Computed values

According to HSE06 hybrid DFT, HfTe4 (P4/mcc) (remark: without scattering by electrons; metallic, and in good metals electrons carry most of the heat; the lattice part leaves out scattering by electrons, so may be too high) has an electronic thermal conductivity by Wiedemann Franz at 300 K (r2SCAN) of 9.30 W/(m K), a lattice thermal conductivity along a at 300 K by the Boltzmann equation in HSE06 of 2.84 W/(m K), a lattice thermal conductivity along b at 300 K by the Boltzmann equation in HSE06 of 2.84 W/(m K), a lattice thermal conductivity along c at 300 K by the Boltzmann equation in HSE06 of 4.81 W/(m K), a mean lattice thermal conductivity with one isotope of each element at 300 K by the Boltzmann equation in HSE06 of 3.54 W/(m K) and a lattice thermal conductivity in its best direction at 300 K by the Boltzmann equation in HSE06 of 4.81 W/(m K).